First-principles data

With r²SCAN+D3(BJ), we obtain for monoclinic C18H8N4O2 (space group C2/m, monoclinic) (ε_[100] = -2%, uniaxial) (remark: doubtful) a directional harmonic mean hole mass ⟨1/m_h*⟩⁻¹ of 1.903 m_e.

Calculations on monoclinic KZn2I5 (space group C2, monoclinic) with AM05 yield a directional harmonic mean hole mass ⟨1/m_h*⟩⁻¹ of 1.033 m_e.

With DFT (LDA), we obtain for tetragonal Li2CN2 (lithium cyanamide) (space group I4/mmm, tetragonal) (biaxial ε_∥ = +1%, (001) plane) a directional harmonic mean hole mass ⟨1/m_h*⟩⁻¹ of 1.050 m_e, an E_strain of 0.157 meV atom⁻¹ and a direction-averaged in-plane stress σ_ip (positive for tension) of 0.719 GPa.

With DFT (r2SCAN), we obtain for In4Ga3AlAs8 (space group P-4m2) a directional harmonic mean hole mass ⟨1/m_h*⟩⁻¹ of 0.088 m_e and a median of the energy distribution of optical transitions of 4.137 eV.

With DFT (LDA), we obtain for C8H18N2S4 (space group C2/m) a directional harmonic mean hole mass ⟨1/m_h*⟩⁻¹ of 2.657 m_e.

With optB88-vdW, we obtain for HgN3 (space group P21/c) (at 1.5 GPa) a directional harmonic mean hole mass ⟨1/m_h*⟩⁻¹ of 0.735 m_e.

Calculations on NaMg2InSe4 (space group Aem2) with DFT (PBEsol) (remark: doubtful) yield a directional harmonic mean hole mass ⟨1/m_h*⟩⁻¹ of 1.851 m_e.

With r²SCAN+rVV10, we obtain for triclinic Se2S (space group P1, triclinic) (biaxial ε_∥ = -1.2%, (001) plane) (remark: doubtful) a directional harmonic mean hole mass ⟨1/m_h*⟩⁻¹ of 1.375 m_e.

With rev-vdW-DF2, we obtain for α-arsenic telluride (space group C2/m, monoclinic) (+4.5% shear, axes [001] and [010]) (remark: doubtful: the gap is so narrow that the bands may be inverted) a directional harmonic mean hole mass ⟨1/m_h*⟩⁻¹ of 0.138 m_e. Measurements on unstrained As2Te3 (C2/m) find a hole mass of 0.5 m_e.

Calculations on trigonal PbHgZnSe3 (space group P3m1, trigonal) with GLLB-SC yield a directional harmonic mean hole mass ⟨1/m_h*⟩⁻¹ of 0.635 m_e.

Calculations on monoclinic ZnCdSbN3 (space group Cm, monoclinic) with DFT (r2SCAN) (remark: doubtful: the gap is so narrow that the bands may be inverted) yield a directional harmonic mean hole mass ⟨1/m_h*⟩⁻¹ of 0.183 m_e.

Calculations on C3H3BrN2O3 (space group P21/m) (+1% biaxial strain in the (100) plane) with rVV10 (remark: doubtful) yield a directional harmonic mean hole mass ⟨1/m_h*⟩⁻¹ of 2.949 m_e.

Calculations on triclinic C10H24Cu2N4O8 (space group P-1, triclinic) (at p = 0.5 GPa) with r²SCAN+D3(BJ) (remark: not the ground state; doubtful: two programs disagree under rVV10) yield a directional harmonic mean hole mass ⟨1/m_h*⟩⁻¹ of 3.180 m_e.

With revTPSS, we obtain for orthorhombic PbCO3 (lead carbonate) (space group Pmmn, orthorhombic) (at p = 4 GPa) (remark: doubtful) a directional harmonic mean hole mass ⟨1/m_h*⟩⁻¹ of 2.414 m_e.

Calculations on monoclinic AlB3P3As (space group Cm, monoclinic) with LAK yield a directional harmonic mean hole mass ⟨1/m_h*⟩⁻¹ of 0.344 m_e.

Calculations on Ba2PbTe3 (space group P-3m1) (-1% biaxial strain in the (0001) plane) with DFT (PBEsol) yield a directional harmonic mean hole mass ⟨1/m_h*⟩⁻¹ of 0.454 m_e, an E_strain of 1.169 meV atom⁻¹ and a direction-averaged in-plane stress σ_ip (positive for tension) of -0.455 GPa.

Calculations on monoclinic HfS3 (hafnium trisulfide) (space group P2_1/m, monoclinic) (ε_[100] = +1.5%, uniaxial) with r²SCAN+D3(BJ) (remark: doubtful) yield a directional harmonic mean hole mass ⟨1/m_h*⟩⁻¹ of 0.847 m_e.

Calculations on orthorhombic YLu2TaO7 (space group Cmcm, orthorhombic) (biaxial ε_∥ = +0.75%, (001) plane) with DFT (r2SCAN) yield a directional harmonic mean hole mass ⟨1/m_h*⟩⁻¹ of 1.601 m_e, an E_strain of 1.164 meV atom⁻¹ and a direction-averaged in-plane stress σ_ip (positive for tension) of 2.476 GPa.

With DFT (PBEsol), we obtain for rhombohedral Be2Mg5S4Se3 (space group R3m, rhombohedral) a directional harmonic mean hole mass ⟨1/m_h*⟩⁻¹ of 0.639 m_e.

Calculations on BaSCl (space group C2/m) with DFT (LDA) yield a directional harmonic mean hole mass ⟨1/m_h*⟩⁻¹ of 1.381 m_e.

Calculations on KZnAs (space group P63/mmc) with TASK yield a directional harmonic mean hole mass ⟨1/m_h*⟩⁻¹ of 0.178 m_e.

With DFT (LDA), we obtain for BeTe (space group F-43m) (-1.2% uniaxial strain along [110]) a directional harmonic mean hole mass ⟨1/m_h*⟩⁻¹ of 0.278 m_e, an E_strain of 1.176 meV atom⁻¹ and a stress along the uniaxial loading direction (positive for tension) of -1.367 GPa.

Calculations on tetragonal CuZnHgBTe4 (space group I-4, tetragonal) with DFT (r2SCAN) yield a directional harmonic mean hole mass ⟨1/m_h*⟩⁻¹ of 0.169 m_e.

Calculations on RaAs2O6 (space group P-31m) (+2.4% uniaxial strain along [1-100]) with SOGGA (remark: doubtful) yield a directional harmonic mean hole mass ⟨1/m_h*⟩⁻¹ of 2.150 m_e.